[DFT (r2SCAN)] Mn substituting for Al at the coincidence interface of Al-terminated θ-CuAl2(001) with Ti(0001), substituting on the most open Al site, one solute atom per 1.08 nm², matched at 3:15 surface cells, rotated by 15°, Ti strained by 0.1% and -3.6% (remark: not checked against measurements; an idealized interface, with no sites tried inside the Ti; the partner has distorted; the host has moments that may be an artifact; the interface was relaxed in a higher electronic state): E_seg relative to a substitutional site in bulk CuAl₂ (negative if bound) = 0.23 eV
[DFT (r2SCAN)] Cl replacing Al at the θ-CuAl2(001)/WC-type TaN(0001) coincidence interface (Al-terminated CuAl2, N-terminated TaN), solute at the most compressed of the Al sites, 1.08 nm² of interface per solute, matching 3:15 surface unit cells, rotated 15°, TaN at 0.1% and -3.7% strain (remark: not checked against measurements; an idealized interface, with no sites tried inside the TaN; may depend strongly on the coverage; the solute relaxes over 1 Å off that site): E_seg relative to a substitutional site in bulk CuAl₂ (negative if bound) = 0.48 eV